Computed values

compound & case & functional & remark & passivation reaction energy (negative if exothermic) exchanging atoms with trigonal Se and N2 molecules (Fermi level at mid-gap of GaN) [eV] \\
\hline
Se-substituted N dangling bond (three Ga back-bonds) near the Si$_3$N$_4$/polar GaN interface & 1.1 Å into the GaN from interface 2, the N face, (000-1), of GaN against Si3N4 & DFT-HSE06 & one site in one model; not checked against measurements & -1.29 \\